[GGA-PBEsol] RaAuSeF [No. 129], -1.5% (110) biaxial strain, out-of-plane dimension fixed: frequency of the lowest Γ-point optical mode (negative values denote imaginary frequencies) = -49.90 cm-1